According to DFT (r2SCAN), hexagonal Pt6GeGa2 [P-6] has an electronic density of states near the Fermi level (within about 0.4 eV) of 0.401 states/eV per atom. According to hybrid DFT (HSE06), cubic Rb2NaCoF6(110) surface [Fm-3m] (6.1-Å-thick slab) has a magnetic moment per atom of 0.40 μB/atom. According to hybrid DFT (HSE06), Cr-site Co (Co_Cr) in spinel CdCr2S4 [Fd-3m] (Co doping level: 25%) has a total spin magnetic moment of the cell of 9 μ_B and a maximum local spin moment of 3.077 μ_B. According to DFT (PBEsol), the neutral Se self-interstitial (Se_i) in wurtzite CdSe (supercell of 36 atoms, under cadmium-rich conditions) has an E_f of 2.56 eV.